First-principles data

GGA-PBEsol predicts that FeNi (Pm-3m) (in the FePd lattice) has a mean distance to the nearest neighbour of 2.597 Å and a mean distance from the Ni site to its 8 nearest neighbours of 2.597 Å.
GGA-PBEsol predicts that TiSiGe (Pnma) (on the lattice of TiNiGe) has a mean distance to the nearest neighbour of 2.362 Å and a mean distance from the Si site to its 12 nearest neighbours of 2.675 Å.
PBE+D3(BJ) predicts that LuScO2Br2 (P4mm) (under biaxial strain of -3.6% in the (001) plane, other dimensions fixed) has a mean distance to the nearest neighbour of 2.382 Å, a shortest distance from Sc to its first shell of neighbours of 2.059 Å and a longest distance from Sc to its first shell of neighbours of 2.059 Å.
r²SCAN predicts that TiNbO4 (I-4m2) (ε = +1.6% along [110], all other strain components zero) has a mean distance to the nearest neighbour of 2.008 Å, a shortest distance from Ti to its first shell of neighbours of 2.016 Å and a longest distance from Ti to its first shell of neighbours of 2.035 Å.
PBE+D3(BJ) predicts that ordered W0.5Mo0.5SeTe (P3m1) (under +2.25% shear between [11-20] and [0001]) has a mean distance to the nearest neighbour of 2.598 Å, a shortest distance from Se to its first shell of neighbours of 2.536 Å and a longest distance from Se to its first shell of neighbours of 2.549 Å.
GGA-PBE gives W2MoO9 (Cmmm) (ε = +1.5% along [010], all other strain components zero) a mean distance to the nearest neighbour of 1.921 Å, a shortest distance from O to its first shell of neighbours of 1.915 Å and a longest distance from O to its first shell of neighbours of 1.937 Å.
GGA-PBEsol predicts that In10SbP3As6 (P1) (+3% shear strain between [001] and [100]) has a mean distance to the nearest neighbour of 2.595 Å, a shortest distance from In to its first shell of neighbours of 2.549 Å and a longest distance from In to its first shell of neighbours of 2.784 Å.
GGA-PBEsol predicts that a nanosheet of WNbSSe3 has a mean distance to the nearest neighbour of 2.479 Å, a height between the outermost atoms of 3.384 Å, a lattice constant a of 3.321 Å, a lattice constant b of 5.759 Å and a mean distance from the Nb site to its 6 nearest neighbours of 2.548 Å.
GGA-PBEsol predicts that a sheet of TlGaSSe has a mean distance to the nearest neighbour of 2.529 Å, a height between the outermost atoms of 5.050 Å, a lattice constant a of 3.833 Å and a mean distance from the Tl site to its 4 nearest neighbours of 2.574 Å.
DFT-LDA predicts that Fe7Pt (Im-3m) (in the Fe7Co lattice) has a mean distance to the nearest neighbour of 2.386 Å and a mean distance from the Pt site to its 8 nearest neighbours of 2.386 Å.
GGA-PBE gives HgZnTe2 (P-4m2) (+3% biaxial strain in the (110) plane, other dimensions held) a mean distance to the nearest neighbour of 2.796 Å, a shortest distance from Hg to its first shell of neighbours of 2.919 Å and a longest distance from Hg to its first shell of neighbours of 2.919 Å.
PBE+D3(BJ) predicts that ordered ZrS0.5Se0.5Te (P3m1) (under +4.5% shear between [11-20] and [1-100]) has a mean distance to the nearest neighbour of 2.695 Å, a shortest distance from Te to its first shell of neighbours of 2.879 Å and a longest distance from Te to its first shell of neighbours of 2.940 Å.
GGA-PBE gives Al7As4Sb3 (R3m) (under biaxial strain of +1% in the (0001) plane, other dimensions fixed) a mean distance to the nearest neighbour of 2.548 Å, a shortest distance from Al to its first shell of neighbours of 2.495 Å and a longest distance from Al to its first shell of neighbours of 2.694 Å.
GGA-PBEsol predicts that Mn3Ru3In2C2 (P4mm) (under +2.4% shear between [001] and [110]) has a mean distance to the nearest neighbour of 2.129 Å, a shortest distance from Ru to its first shell of neighbours of 1.976 Å and a longest distance from Ru to its first shell of neighbours of 2.087 Å.
PBE+D3(BJ) predicts that TiSSe (P-3m1) (in the SnSSe lattice) has a mean distance to the nearest neighbour of 2.560 Å and a mean distance from the Ti site to its 6 nearest neighbours of 2.560 Å.
GGA-PBEsol predicts that Cs2NaScBr6 (Fm-3m) (in the Cs2NaScI6 lattice) has a mean distance to the nearest neighbour of 3.043 Å and a mean distance from the Br site to its 2 nearest neighbours of 2.963 Å.
PBE+D3(BJ) predicts that ordered Sn0.5Ge0.5S0.25Se1.75 (Cm) (ε = +3% along [001], all other strain components zero) has a mean distance to the nearest neighbour of 2.607 Å, a shortest distance from Sn to its first shell of neighbours of 2.635 Å and a longest distance from Sn to its first shell of neighbours of 2.745 Å.
r²SCAN predicts that CdRh2O4 (I41/amd) (on the lattice of MgRh2O4) has a mean distance to the nearest neighbour of 2.019 Å and a mean distance from the Cd site to its 4 nearest neighbours of 2.097 Å.
GGA-PBEsol gives Sc2GaAlO6 (Cm) (on the lattice of In2GaAlO6) a mean distance to the nearest neighbour of 1.930 Å and a mean distance from the Sc site to its first shell of neighbours of 2.101 Å.
rev-vdW-DF2 gives Mo4S5SeTe2 (P3m1) (-4.5% biaxial strain in the (0001) plane, other dimensions held) a mean distance to the nearest neighbour of 2.452 Å, a shortest distance from Mo to its first shell of neighbours of 2.380 Å and a longest distance from Mo to its first shell of neighbours of 2.704 Å.
GGA-PBEsol gives ordered Hf0.75Zr0.25Mo2 (R3m) (under biaxial strain of +1.6% in the (0001) plane, other dimensions fixed) a mean distance to the nearest neighbour of 2.816 Å, a shortest distance from Hf to its first shell of neighbours of 3.110 Å and a longest distance from Hf to its first shell of neighbours of 3.296 Å.
r²SCAN predicts that AlNO4 (P3121) (under +1.5% shear between [0001] and [1-100]) has a mean distance to the nearest neighbour of 1.437 Å, a shortest distance from O to its first shell of neighbours of 1.366 Å and a longest distance from O to its first shell of neighbours of 1.375 Å.
GGA-PBE gives thallium monotelluride (I4/mcm) (under biaxial strain of +2% in the (100) plane, other dimensions fixed) a mean distance to the nearest neighbour of 3.308 Å, a shortest distance from Tl to its first shell of neighbours of 3.529 Å and a longest distance from Tl to its first shell of neighbours of 3.849 Å.
GGA-PBE gives Na2O (Fm-3m) (+2.4% uniaxial strain along [111], other dimensions held) a mean distance to the nearest neighbour of 2.429 Å, a shortest distance from Na to its first shell of neighbours of 2.429 Å and a longest distance from Na to its first shell of neighbours of 2.479 Å.